DFT results

PBE0-D3(BJ)//ωB97X-D3(BJ) predicts that the ion-pair process e⁻ + Ir(SiH3)(CO)2 → [Ir(SiH3)(CO)]⁻ + [CO]⁺ + e⁻ (gas phase) (remark: not checked against measurements; includes a large, rough spin-orbit shift) has a reaction threshold energy from thermochemistry at 0 K of 14.11 eV.
r2SCAN+rVV10//rev-vdW-DF2 gives SiBr3Cl adsorbed on Si-terminated TaSi2(10-12) (remark: the same calculation in rev-vdW-DF2 missed its lab check on binding energies) a G_ads (harmonic), 10 Pa, 200 °C of 0.79 eV, a G_ads (harmonic), 10 Pa, 300 °C of 1.05 eV and a G_ads (harmonic), 10 Pa, 400 °C of 1.30 eV.
r2SCAN+rVV10 gives a single Rh adatom on the Ir(110) surface (remark: this method missed its lab check on barriers; the program warned about an electronic state; the slab's magnetism may be an artefact) an activation energy for adatom hopping along the easiest direction of 0.771 eV, an activation energy for surface diffusion by hopping, second-lowest-barrier direction of 1.525 eV and an E_exch, barrier for swapping with a top-layer atom of 1.248 eV.
r2SCAN meta-GGA predicts that the point defect N_Ge in germanium-I (spin magnetic moments of 0 and 1 μB in charge states +1 and 0, respectively) (remark: such energies were too low in their lab check) has an E_em^vert (e⁻ capture, initial q = +1) of 0.36 eV, a Franck-Condon photoionization energy for electron release from charge 0 of 0.41 eV and a vertical valence-band-to-defect transition energy, initial charge +1 of 0.09 eV.